DFT results

1. Hf<sub>2</sub>In<sub>5</sub> (space group P4/mbm): r2SCAN+rVV10 net moment 0.0 μB/atom
2. LuFe2Si2 (space group I4/mmm): DFT (r2SCAN) net moment 1.0 μB/atom
3. Ba3Ir2O9 (space group R-3c): DFT (r2SCAN) net moment 0.0 μB/atom
4. C16 Zr<sub>2</sub>Ni: DFT (r2SCAN) net moment 0.0 μB/atom
5. BiIn7As8S32 (space group I-4): HSEsol net moment 0.0 μB/atom
6. CsBiMgSe<sub>3</sub> (space group P2<sub>1</sub>/m): r2SCANh net moment 0.0 μB/atom
7. α-GeSe (space group Pnma): r2SCAN+D4 net moment 0.0 μB/atom
8. Er<sub>4</sub>PSe<sub>3</sub> (space group Cmmm): DFT (r2SCAN) (remark: 4f moments left out) net moment 0.0 μB/atom